- UPdCu4 [F-43m]: mBEEF cell volume per atom 13.9 Å³ per atom
- CrAu5 [Cmmm], [010] axis strained uniaxially by -1.2%: PET-OMat-S (machine-learned potential) cell volume per atom 17.4 Å³ per atom